Calculated properties

Compound	Symmetry	Method	Result
tetragonal ScPd₆Te	P4/mmm	r²SCAN	calculated band gap 0.00 eV
orthorhombic CuC₆N₂H₄SCl	Ima2	r2SCAN+rVV10	shear modulus 7.7 GPa; Young's modulus 20.6 GPa; Poisson ratio 0.35; density 2.24 g/cm³; hydrostatic bulk modulus 19.1 GPa; universal anisotropy index 8.2